Calculated properties

- calcium polonide (CaPo) (Fm-3m): r2SCAN+rVV10 average Bader volume per Ca atom 15.3 Å^3, average Bader volume per Po atom 53.4 Å^3
- Ag2SbTe (Amm2): r²SCAN average Bader volume per Ag atom 18.7 Å^3, average Bader volume per Sb atom 27.8 Å^3, average Bader volume per Te atom 30.6 Å^3
- samarium(III) telluride (Sm2Te3) (Pnma): r2SCAN+rVV10 average Bader volume per Sm atom 19.8 Å^3, average Bader volume per Te atom 39.1 Å^3
- CdCl3Ga (Pnma): r2SCAN+rVV10 average Bader volume per Cd atom 15.7 Å^3, average Bader volume per Ga atom 24.0 Å^3, average Bader volume per Cl atom 28.2 Å^3